DFT results

Task: estimate the DFT-PBEsol result for Cr₃Ir (Immm, #71).
Answer: a 2.852 Å, b lattice parameter 4.164 Å, c 8.073 Å, calculated density 12.06 g cm⁻³, avg. NN distance rNN 2.394 Å and avg. distance from Ir to its 14 NNs 2.669 Å